RPBE gives a single Ag adatom at an A step (with a square microfacet) of Os(0001) (remark: the same calculation in r2SCAN+rVV10 missed its lab check on metal adatoms) an adsorption energy at the step foot, relative to the free atom (negative = bound) of -2.668 eV.
rev-vdW-DF2//r2SCAN+rVV10 gives the ligand transfer F* + Si(CH3)4 → CH3* + SiF(CH3)3, which hands CH3 to a top Sn atom (originally bonded to 5 O and 1 F) on surface-fluorinated rutile-type SnO2(110) with an areal F density of 9.3 nm⁻² (surface area of 1.29 nm² per cell) (remark: r2SCAN+rVV10 missed its lab check on barriers; a higher saddle may lie on the way; a lower path may exist; sensitive to the slab's thickness) an E_a from the adsorbed state of 1.27 eV, a transition-state energy vs. reactants at infinite separation of 0.76 eV and a reverse barrier height referenced to the adsorbed products of 1.46 eV.
B3LYP-D4/C-PCM gives the aqueous cleavage of the Si-O bond of Si-OH at a bridgehead of the cage Si(OSiH2O)3SiH (a cluster model of SiO2) by OH⁻ (3 further explicit waters, etchant at 1 mol/L, associative path) (remark: this method missed its lab check) a Gibbs free energy at 25 °C of the upper point relative to the lower point (points taken from the ωB97M-V barrier) of 76.1 kJ/mol.
r2SCAN+rVV10 gives a top Sc atom (originally bonded to 6 F) carrying 1 Me2amd (the surface has 1 F fewer; Me2amd = N,N'-dimethylacetamidinate) on ScF3(100) surface at a six-coordinate site (surface area of 1.62 nm² per cell) a Bader charge q of the scandium atom of 2.23 e, a total ligand charge from Bader analysis of -0.53 e, an outward movement of the Sc atom of -0.16 angstrom, a shortest Sc–surface bond length of 1.99 angstrom and a number of surface bonds retained by the Sc atom of 5.
HSE gives Ta on Hf's site next to Zr on Hf's site in monoclinic HfO2 [P21/c] (charge 0, spin 1/2, about C1 symmetry, nucleus: Hf with 7 O at 2.04 to 2.26 Å, 3.29 Å from the atom with the most spin) (remark: hardly checked against measurements for such a metal; the isotropic part lacks core polarization) an isotropic hyperfine coupling constant of ¹⁷⁷Hf of 7.29 MHz and a dipolar ¹⁷⁷Hf hyperfine coupling constant T (A∥ = a_iso + 2T) of 0.27 MHz.
HSE06 ΔSCF on r2SCAN+rVV10 geometries gives a C atom (in C2H5; bonded to 3 H and C) of reacted AlEt3 (split into C4H10Al (on Ge) and C2H5 (on Ge)) on Ge(100)-p(2×2) (clean, buckled dimers) (adsorbed at an areal density of 0.78/nm²) (remark: not checked against measurements; other products may be lower) a C 1s core-level shift with respect to C bound to 3 H and one C in gas-phase triethylaluminum of -1.12 eV.
HSE06+D3(BJ) predicts that Mo_Al near the interface of monolayer MoS2 capped with amorphous Al2O3 (interface 1, depth 2.3 Å into a-Al2O3, 4 oxygen neighbors) (remark: one site in one model; includes a wider rearrangement of the stack; not converged with the cell's size; this method missed its lab check) has a trap energy above the valence band of 1L MoS2, +3/+2 transition of 0.52 eV, a (+3/+2) thermodynamic charge transition level referenced to the conduction-band minimum of monolayer MoS2, positive downward of 1.60 eV, a +3/+2 CTL referenced to the VBM of amorphous Al2O3 of 1.16 eV, an E_C − E_t (+3/+2, a-Al2O3) of 4.27 eV, a trap energy above the valence band of 1L MoS2, +2/+1 transition of 1.00 eV and a (+2/+1) thermodynamic charge transition level referenced to the conduction-band minimum of monolayer MoS2, positive downward of 1.12 eV.
HSE06 on r2SCAN geometries predicts that substitutional Ge on the As site at the Ga core of the Lomer edge dislocation in gallium arsenide [F-43m, no. 216] (Burgers vector 1/2⟨110⟩, line along ⟨110⟩, glide plane (001), core structure: 5/7 ring, one defect per 16.0 Å of line) (remark: not checked against measurements; the crystal between the cell's cores is strongly sheared) has a ground-state charge of the core-segregated defect, Fermi level 47% of the gap above the valence band edge of -1 e and a ground-state charge of the defect in bulk material away from the dislocation, Fermi level 47% of the gap above the valence band edge of -1 e.